Within r2SCAN + Landauer transport, P substituting for Ti at the (101) twin boundary in C54 TiSi2 (solute loading 2.49 atoms nm⁻², a the shortest axis, c the longest) (remark: this method missed its lab check on pure metals' clean boundaries; the solute changed the boundary's structure; may not be converged) is found to have an excess specific resistance relative to the clean boundary of 0.172 fΩ m², an area-normalized resistance of 1.15 fΩ m², a mean electron reflection probability of 42.6 % and an area-normalised Landauer conductance, G/A of 0.3693 ×10¹⁵ S/m².

Within PBEsol + Landauer transport, Sn at the grain boundary of a Σ7 (321)[-111] symmetric tilt bicrystal of fcc Rh (occupying Rh lattice sites, 1.23 solutes per nm²) (remark: the same calculation in r2SCAN missed its lab check on pure metals' clean boundaries; may not be converged) is found to have an excess specific resistance relative to the clean boundary of 0.028 fΩ m², an area-normalized resistance of 0.534 fΩ m², a mean electron reflection probability of 55.1 % and an area-normalised Landauer conductance, G/A of 1.031 ×10¹⁵ S/m².

Within LAK + Landauer transport, the B impurity in the Σ19 (116)[1-10] symmetric tilt boundary of bcc tungsten (interstitial, 1.62 solute atoms/nm²) (remark: the same calculation in r2SCAN missed its lab check on pure metals' clean boundaries; the functionals differ widely on the added resistance; may not be converged) is found to have an excess specific resistance relative to the clean boundary of -0.3 fΩ m², an area-normalized resistance of 1.27 fΩ m², a mean electron reflection probability of 49.6 % and an area-normalised Landauer conductance, G/A of 0.3907 ×10¹⁵ S/m².

Ti at the Σ5 (001) twist grain boundary in fcc Ir (substituting for Ir, 2.71 solute atoms per nm²) was studied in PBEsol + Landauer transport (remark: the same calculation in r2SCAN missed its lab check on pure metals' clean boundaries; may not be converged), where its excess specific resistance relative to the clean boundary equals 0.155 fΩ m², its area-normalized resistance equals 0.756 fΩ m², its mean electron reflection probability equals 60.7 % and its area-normalised Landauer conductance, G/A equals 0.8023 ×10¹⁵ S/m².